| Formula | Space group | System | Theory | Remark | Result |
|---|---|---|---|---|---|
| monoclinic ZnTiN2 (zinc titanium nitride) | Pm | - | r2SCAN+rVV10 | - | ΔH_f -1.06 eV/atom |
| orthorhombic K2NiO3 (potassium nickel oxide) | Pnma | - | r2SCAN+U | - | density 3.39 g/cm³; decomposition energy ΔE_d (compound minus competing phases) 58 meV/atom |
| Ca3BN3 | P4/mmm | - | DFT (r2SCAN) | - | density 2.82 g/cm³; decomposition energy ΔE_d (compound minus competing phases) -53 meV/atom; cohesive energy per atom 5.10 eV/atom |
| orthorhombic W6GaSi (tungsten gallium silicide) | Pmma | - | DFT (r2SCAN) | - | modulus of elasticity in shear 155 GPa; E-modulus 392 GPa |
| Zr5In7Al5Sn3 | F222 | - | DFT (LDA) | - | K_0 101 GPa |
| Bi2Cd3I12 | P-31m | Na on Cd's site | r2SCAN+rVV10, against HSE06's band edges | - | acceptor ionization energy 0.55 eV; depth of the defect's deepest level from the nearer band edge 0.55 eV; acceptor PL peak energy 1.58 eV; classical carrier capture barrier ΔE_b 0.67 eV |
| YBi22MoAs8Te24 | Cm | (310) surface | r2SCAN+rVV10 | perhaps lowered by a distortion | specific surface energy 0.37 J m⁻² |
| hexagonal NbMnSi (niobium manganese silicide) | P-62m | - | SCAN | - | magnetic moment per atom 0.00 μB/atom |